Calculated properties

Within PBE+D4, Bi2Te3-type In2Te3 is found to have a formation energy of -0.3 eV per atom. In experiments on In2Te3 (F-43m), the formation enthalpy is -47 kcal/mol (298 K). monoclinic ZrTiSiGe (P21/m, no. 11) was studied in PBEsol, where its formation energy equals -0.8 eV per atom. tetragonal GaSb (P4/mmm, no. 123) was studied in PET-MAD-S 1.6 (machine-learned potential), where its formation energy equals 0.1 eV per atom. As measured, GaSb (cubic, F-43m) has a formation enthalpy of -42 kJ/mol. Within r2SCAN+rVV10, monoclinic IrCoSi2 (P21, no. 4) (remark: doubtful: it includes the strain energy of another functional's geometry) is found to have a formation energy of -0.5 eV per atom.